First-principles data

compound; symmetry; system; measured; method; result
GdGeBi8; R-3m; -; -; the learned potential PET-OMATPES, at its own relaxed structure and not DFT's; "equilibrium volume predicted by a machine-learned interatomic potential 33.29 Å³/atom; MLIP formation energy (MLIP-relaxed structures) -0.107 eV atom⁻¹; MLIP energy above competing phases (MLIP-relaxed structures) 109 meV per atom"
B2O3; Cmcm, orthorhombic; -; B2O3 (amorphous, glass): shear modulus 6.55 GPa (298 K), Young's modulus 17.4 GPa (ultrasonic); r2SCAN+rVV10; "shear modulus μ 47.3 GPa; Young's modulus of elasticity 112 GPa"
ordered Sc0.75In0.25N; Pm-3m, cubic; -; -; HSE06; calculated energy band gap 1.4 eV
AgMnF3; Pm-3m, cubic; start: HSE06; -; DFT (HSE06); HSE06 starting-point band gap for G0W0 1.38 eV
SrInGaO4; Pnma, orthorhombic; -; -; r2SCAN; magnetic moment 0.0 μB per atom
PbB2O3F2; Iba2, orthorhombic; -; -; PBEsol; magnetic moment 0.0 μB per atom
UIrO6; R-3, rhombohedral; -; -; r2SCAN+U; "theoretical density 7.61 g/cm3; energy relative to competing phases 106 meV per atom; density of states at the Fermi energy 0.14 per eV per atom"
Gd2CuMnO6; P21/c; -; -; r2SCAN; E_form -2.7 eV atom⁻¹
Ag2Fe4Se2S5; C2; -; -; r2SCAN; calculated energy band gap 0.7 eV
Li3MnH6; R-3, rhombohedral; -; -; r2SCAN; magnetic moment 0.0 μB per atom
BaCaAsH; P-6m2, hexagonal; -; -; G0W0 with the Wannier-Mott model (from r2SCAN); energy of the lowest-lying direct excitonic state at the G₀W₀+BSE level 2.25 eV
β-Ni2As2O7; C2/m; -; -; r2SCAN+U; theoretical density 4.93 g/cm3
Cu4TiS4; I-42m, tetragonal; -; -; r2SCAN; mean atomic volume 18 Å³/atom
Hf2TiO6; Pca2_1, orthorhombic; without spin polarization; -; HSE06; calculated energy band gap 4.5 eV
KFe2N2; I4/mmm, tetragonal; -; -; r2SCAN; magnetic moment 0.0 μB per atom
NiMnO(AsO4); C2/c, monoclinic; -; -; r2SCAN+U; "spin polarisation of the current along its most favourable direction 0.0 %; maximum altermagnetic spin splitting 0.00 eV; average AM spin splitting 0.000 eV; energy by which the lowest altermagnetic ordering is favored over its best non-AM competitor -8.6 meV per magnetic atom"